{"formula": "monoclinic TlHF3", "sg": "C2/c", "xc": "HSE06", "calculated bandgap energy [eV]": 2.67}
{"formula": "triclinic Gd2Si2O7", "sg": "P-1", "xc": "r2SCAN", "calculated bandgap energy [eV]": 4.38}
{"formula": "orthorhombic Mg5Pt6Ga intermetallic", "sg": "Immm", "xc": "r2SCAN", "calculated bandgap energy [eV]": 0.00}
{"formula": "triclinic C15H20O4S", "sg": "P-1", "xc": "HSE06", "calculated bandgap energy [eV]": 4.73}